Simulation summary

Task: estimate the r2SCAN, with faces that a learned potential relaxed and DFT didn't result for Co2Ga2Ge in P-3m1.
Answer: E_form of a 5 nm particle from MLFF-relaxed slabs not re-relaxed in DFT 0.030 eV/atom

Q: What does r2SCAN meta-GGA give for the (022̄1) surface plane of Ti₃NbAl₂ intermetallic in P3̄m1?
A: The electron work function is 3.74 eV.

Q: What does r2SCAN+rVV10 give for Zr10Sn3Sb3 in P-62m?
A: The net spin moment is 0.00 μ_B/atom.

Q: What does r2SCAN meta-GGA give for magnesium hafnate in R3̄?
A: The computed electronic band gap is 5.62 eV.

Q: What does r2SCAN meta-GGA give for interstitial B in Pt13B2 in P-1 (remark: with the framework broken)?
A: The binding energy (BE) of one additional B atom is 1.16 eV.

Task: estimate the G₀W₀@r2SCAN result for Br5 Hg2 I4 Tl5 in I4/mcm.
Answer: computed QP gap at the G0W0 level 3.51 eV

Q: What does an optimally tuned hybrid (PBE-based) give for monoclinic yttrium oxide?
A: The tuned short-range Fock exchange fraction α is 26.2 % and the spread of the WF selected for tuning is 1.16 Å².

Task: estimate the r2SCAN+rVV10 result for RhAsS in P213.
Answer: theoretical density 7.18 g cm⁻³ and cohesive energy Ec 4.75 eV/atom
Experiment gives RhAsS (pyrite-type derivative) a density of 7.22 g/cm³ (298 K, X-ray density).

Q: What does r2SCAN meta-GGA give for CaMg5O6 in C2/m?
A: The theoretical density is 3.56 g cm⁻³, the formation energy with respect to competing phases is 69 meV per atom and the cohesive energy Ec is 5.26 eV/atom.

Q: What does vdW-DF3-opt2 give for Mg4TeSe2S in R3m?
A: The E_form is -1.20 eV/atom.

Q: What does r2SCAN meta-GGA give for MgNi₁₂Al₃ intermetallic in P4/mmm?
A: The net spin moment is 0.25 μ_B/atom.

Q: What does HSE06 hybrid DFT give for NaCl-type radium oxide (spin polarisation off)?
A: The mean atomic volume is 23.3 Å^3/atom.

Task: estimate the r2SCAN meta-GGA result for yttrium nickel ruthenium germanide (YNiRuGe₂) in I4̄m2.
Answer: net spin moment 0.00 μ_B/atom

Task: estimate the r2SCAN meta-GGA result for ScHf3N2 in P63/mmc.
Answer: mean atomic volume 15.5 Å^3/atom

Task: estimate the r2SCAN meta-GGA result for an interstitial Be atom in Pt₃Ag₂ intermetallic in R3̄m.
Answer: binding energy (BE) of one additional Be atom 0.72 eV, relaxation volume of one Be interstitial 11.8 Å³ and net cell magnetic moment change ΔM for one added Be atom 0.00 Bohr magnetons

Task: estimate the r2SCAN meta-GGA result for TiTaRu₂ intermetallic in Fm3̄m.
Answer: mean atomic volume 15.1 Å^3/atom